Simulation summary

Task: estimate the DFT (r2SCAN) result for BeNa2Cl4 (space group Pna21).
Answer: total magnetic moment per atom 0.0 μB per atom

Q: What does r2SCAN+rVV10 give for Sn2GaTlSe6 (space group P1) (remark: without LO-TO splitting)?
A: The highest phonon wavenumber at q = 0 (without LO–TO splitting) is 256 1/cm.